DFT results

Experiment gives TiO2 (rutile, P42/mnm) a mean surface energy of 2.2 J/m² (surface enthalpy).
Q: What does SevenNet-l3i5+D3(BJ) (machine-learned potential) give for the (001) surface plane of rutile titanium dioxide (space group P4_2/mnm) (4.5 Å thin film)?
A: The surface energy is 2.2 J/m².

Q: What does r2SCAN give for the (111) surface plane of Cs2TaCl6 (space group Fm-3m) (18.4 Å thin film) (remark: doubtful: it includes the strain energy of another functional's geometry)?
A: The surface energy is 0.1 J/m².

Q: What does PBEsol give for the (110) surface plane of AuCu I (10.1 Å thin film) (remark: doubtful: it includes the strain energy of another functional's geometry)?
A: The surface energy is 1.5 J/m².

Q: What does PET-OMAD-S (machine-learned potential) give for the (010) surface plane of HfTiSi2 (space group P2_1/m) (3.7 Å thin film)?
A: The surface energy is 2.1 J/m².

Q: What does r2SCAN+SOC give for the (10-10) surface plane of TiMoN2 (space group P-3m1) (4.9 Å thin film) (remark: doubtful: it includes the strain energy of another functional's geometry)?
A: The surface energy is 2.0 J/m².

Task: estimate the PBE result for the (110) surface of zinc-blende BP (space group F-43m) (4.8 Å film).
Answer: surface energy 2.0 J/m²

Task: estimate the r2SCAN+D4 result for the (100) surface plane of calcium diazenide (CaN2) (space group I4/mmm) (10.6 Å thin film) (remark: doubtful: it includes the strain energy of another functional's geometry).
Answer: surface energy 0.8 J/m²

Task: estimate the PBEsol result for the (100) surface plane of Mg2SnSiN4 (space group I-4) (9.4 Å thin film).
Answer: surface energy 2.9 J/m²

Task: estimate the PBEsol result for the (11-20) surface plane of Al2BAs3 (space group P3m1) (7.6 Å thin film).
Answer: surface energy 0.6 J/m²

Q: What does EAM (force field) give for the (111) surface plane of L12 MgAg3 (7.1 Å thin film)?
A: The surface energy is 0.8 J/m².

Q: What does r2SCAN give for the (010) surface plane of PdNiSi2 (space group Pmc2_1) (5.9 Å thin film)?
A: The surface energy is 1.9 J/m².

Task: estimate the LDA result for the (100) surface plane of ZrNiSi2 (space group Pmn2_1) (3.9 Å thin film) (remark: doubtful: it includes the strain energy of another functional's geometry).
Answer: surface energy 1.9 J/m²

Task: estimate the LDA result for the (100) surface of MgSc2Ga2 (space group P4/mbm) (10.8 Å film) (remark: doubtful: it includes the strain energy of another functional's geometry).
Answer: surface energy 1.6 J/m²

Q: What does PET-OMat-S (machine-learned potential) give for the (11-20) surface of Pb3C2Ge (space group P3m1) (8.0 Å film)?
A: The surface energy is 0.5 J/m².

Q: What does PBEsol give for the (100) surface plane of Sn2SSe (space group Pmn2_1) (4.1 Å thin film)?
A: The surface energy is 0.3 J/m².

Q: What does WC give for the (111) surface plane of NiAg3 (space group Pm-3m) (4.5 Å thin film) (remark: doubtful: it includes the strain energy of another functional's geometry)?
A: The surface energy is 1.2 J/m².